Simulation summary

DD-r²SCAN + one-dimensional multiphonon theory with HSE06 coupling run on rutile tin dioxide in P4_2/mnm, No. 136, O interstitial (O_i), spin magnetic moments of 1 and 0 μB in charge states +1 and 0, respectively (remark: the carrier changes its orbital on the way; from an extrapolated curve; other routes probably dominate; such values missed their lab check badly, and real capture can be far faster) finished: direct multiphonon capture cross-section at 300 K (hole capture at charge 0) = 8.2e-19 cm²
PBEsol run on Mn5 cluster adsorbed on clean RuO2(110), most favorable adsorption geometry found, cluster unreacted with the surface (remark: the same calculation in r2SCAN+rVV10 missed its lab check; rests on an intact structure that is metastable against reacting with the surface; the slab's magnetism may be an artefact) finished: binding energy per atom against isolated adatoms (positive if bound) = 0.17 eV, energy to detach one atom as an isolated adatom = 0.25 eV, binding energy per atom against free atoms (positive if bound) = 4.14 eV, energy to split into adsorbed clusters of 3 and 2 atoms = 0.26 eV
r²SCAN ΔSCF run on monoclinic hafnium oxide, Zr–Mg defect pair (Zr_Hf–Mg_Hf), charge 0, atom: Zr with 7 O at 2.04 to 2.27 Å, part of the defect (remark: such values missed their lab check, which had only other elements) finished: core-level Zr 3d binding-energy shift (relative to Zr on Hf's site at charge 0) = 0.06 eV, initial-state part of the Zr 3d shift (relative to Zr on Hf's site at charge 0) = 0.08 eV, final-state (screening) part of the Zr 3d shift (relative to Zr on Hf's site at charge 0) = -0.02 eV
r²SCAN+rVV10 run on one Ne atom + pristine 1L-MoTe2 (1H phase, no substrate) finished: zero-point correction to the energy relative to the free gas (at the transition state for passing through) = 0.044 eV
HISS run on V_Ga near the interface of pseudomorphic In0.5Ga0.5As on InP(001), 8.1 Å into the In0.5Ga0.5As from interface 1, at a site bonded to 4 As, Fermi level at the VBM of In0.5Ga0.5As, against α-Ga (remark: one site in one model; the defect moves or rebonds away from this site; a hybrid's energy for a metal is a doubtful reference; not checked against measurements) finished: formation energy (charge +3) = 3.02 eV, formation energy (charge +2) = 3.39 eV, formation energy (charge 0) = 4.13 eV
harmonic transition-state theory on r²SCAN+rVV10//rev-vdW-DF2 run on CH3OH* → CH2OH* + H* on Si/Ti-terminated Ti5Si3(0001) (remark: the same calculation in rev-vdW-DF2 missed its lab check on barriers; run without spin, with rev-vdW-DF2's change with spin added; the program warned about an electronic state) finished: log10 of the forward rate constant in s⁻¹ (200 °C) = 6.2, log10 of the forward rate constant in s⁻¹ (300 °C) = 7.2, log10 of the forward rate constant in s⁻¹ (400 °C) = 7.9, log10 of the backward rate constant in s⁻¹ (300 °C, per site at unit coverages) = -8.9, log10 of the reaction probability per collision from the gas (300 °C) = 0.0
r2SCAN run on β-Si3N4 in P63/m, B on Si's site next to P on Si's site, charge +1, C1 symmetry, atom: the defect's P, with 4 N as neighbours (remark: the defect has a further local mode, which wasn't calculated) finished: on-site force constant (stiffest axis, with all other atoms held) = 47.3 eV/Å², on-site force constant (middle axis, with all other atoms held) = 44.4 eV/Å², on-site force constant (softest axis, with all other atoms held) = 40.1 eV/Å²
a mean-field microkinetic model on RPBE//rev-vdW-DF2 (worse than guessing on published processes) run on thermal atomic layer deposition of rhodium on Rh(100) from cyclopentadienylbis(ethylene)rhodium(I) with H2O as the co-reactant, doses: 10 Pa for 2 s then 100 Pa for 10 s, with 5 s purges (remark: this model missed its lab check; the precursor already loosens a ligand as it lands; the model has no sink for the precursor's carbon, so any that stays limits growth; no sign that the precursor is stable; saturation is unsure, as dense layers rebuild the surface) finished: highest temperature of the ALD window (scanned from 50 to 400 °C) = 400 °C
rev-vdW-DF2 run on Mo(HBr)NBr3_ads → MoNBr3_ads + HBr_ads on Mo2N(001) (β phase, Mo/N surface termination) (remark: this method missed its lab check; the program warned about an electronic state; no saddle was found on the path) finished: energy of the proposed path's top above the adsorbed reactant = 0.33 eV
r2SCAN run on ordered Hf0.5Zr0.5O2 in Pc, No. 7, Y–Sc defect pair (Y_Zr–Sc_Hf), chemically ordered alloy, most stable configuration at every charge state (remark: the pair may not be bound; not checked against measurements) finished: transition level above valence band (0/-2) = 0.19 eV, pressure coefficient of the transition level's height above the valence band (0/-2) = -9 meV/GPa, pressure coefficient of the transition level's depth below the conduction band (0/-2) = 22 meV/GPa
r²SCAN ΔSCF run on amorphous In-Zn-O with In:Zn = 1:5, Zn atom (with a share of the trapped electrons; neighbours O at 1.90 and 2.11 Å; H at 1.60 Å; nearest metal Zn at 2.88 Å; 1.6 Å from the defect) at an O vacancy with one H 2.3 Å away (charge -1; as H on metal; the missing O was bonded to 1 In and 4 Zn; the metals nearest to the vacant site are Zn at 1.5 Å, Zn at 1.7 Å, Zn at 2.0 Å, Zn at 2.4 Å and In at 2.4 Å) (remark: not checked against measurements; a learned potential made the glass; it may ionize in a larger cell; metals trap two of the electrons, and in HSE06 such forms are almost never as stable as charge +1; without the cell's charged background, about 0.2 eV higher per unit of positive charge) finished: core-level Zn 2p binding-energy shift (relative to its element's mean in the defect-free film) = 0.74 eV
HSE06 on r²SCAN geometries run on amorphous In-Ga-O with In:Ga = 1:5, Ga atom (bonded to 4 O; 3.92 Å from the defect) at an O vacancy holding two H (charge +2; as one H on metal and a hydroxyl; the missing O was bonded to 1 In and 2 Ga; nearest metals Ga at 1.8 Å, Ga at 1.9 Å, In at 2.3 Å, Ga at 3.1 Å and Ga at 3.3 Å) (remark: such values missed their lab check; a learned potential made the glass) finished: quadrupole coupling C_Q of ⁷¹Ga = 7.7 MHz
transition-state theory on HSE06-D3(BJ)//r²SCAN+rVV10 run on α-cristobalite SiO2(101) terminated by 4.9 non-geminal single silanol groups per nm², reaction O-Ti(C5H5)(NMe2)2* + O3 → O-Ti(NMe2)2(C5H5O3)* (oxidant's insertion; following O-H* + TiCp(NMe2)3 → O-Ti(C5H5)(NMe2)2* + HNMe2; the grafted Ti is bonded to one O of the surface), A = 1.63 nm² per surface cell (remark: not checked against measurements; a higher saddle may lie on the way; an electron probably moves on adsorption; one determinant describes ozone poorly; the surface has already gained unpaired spins) finished: log10 of the rate constant of crossing the barrier in s⁻¹ (from the adsorbed state, 100 °C) = -2.5, log10 of the rate constant of crossing the barrier in s⁻¹ (from the adsorbed state, 200 °C) = 0.6, log10 of the rate constant of crossing the barrier in s⁻¹ (from the adsorbed state, 300 °C) = 2.6, log10 of the rate constant of crossing the barrier in s⁻¹ (from the adsorbed state, 400 °C) = 4.0
PBEsol with a finer k-mesh on r²SCAN+rVV10 geometries run on short-circuited TiN(111)/wz-Al0.67Sc0.33N(0001)/TiN(111) heterostructure with each electrode terminated by its Ti plane, 8 cation planes thick, ordered alloy with zigzag chains of the rarer cation, rock-salt TiN strained to fit the film, abrupt single-domain model, with Sc in place of all the outermost cations at its top interface, polarized toward the top interface (remark: the same calculation in HSE06 missed its lab check; the electrode is strained by up to 5.6%) finished: electron barrier (interface that the polarization points away from) = 0.38 eV, electron barrier (interface that the polarization points toward) = 1.18 eV, hole barrier (interface that the polarization points away from) = 2.43 eV, hole barrier (interface that the polarization points toward) = 1.64 eV
r²SCAN on HSE06 geometries run on 4H-silicon carbide, O–Sc defect pair (O_i–Sc_Si), 4H polytype, charge 0, spin 1/2, on the quasi-cubic site of Si, about Cs symmetry, nucleus: Si with 1 O at 1.66 Å and 3 C at 1.84 to 1.86 Å, 2.66 Å from the atom with the most spin finished: net spin on the atom (in its Voronoi cell) = 0.014 electrons
RPBE-D3//r²SCAN+rVV10 run on Ta(NtBu)(NEt2)3 adsorbed on Si(111), with one CH3 on each top Si atom, coverage 0.65 per nm², intact (remark: not checked against measurements) finished: adsorption energy (negative if bound) = -0.77 eV